Calculations on a thin (100)-oriented layer of Fe10Si (roughly 10 Å in thickness, outermost Fe sites occupied by Ru) with HSE06 (remark: doubtful) yield a work function of 4.05 eV.
With HSE06, we obtain for a neutral Sn-on-Se antisite in Sc4SnC2Se (P-6m2) (32-atom cell, from the pure elements) (remark: doubtful: it includes the strain energy of another functional's geometry) a formation energy of 4.26 eV.
With HSE06, we obtain for Y substituting for Ca (next to 6 Ca and 8 Pd) in Ca3LaPd4 (P4/mmm) (1 in 12) a substitution energy of -0.71 eV.
Calculations on a neutral nickel monovacancy (next to 2 Au and 6 Sn) in trigonal InAuNiSn (P3m1) (36-atom host supercell) with HSE06 yield a density of states within about 0.4 eV of the Fermi level of 0.393 states/eV per atom.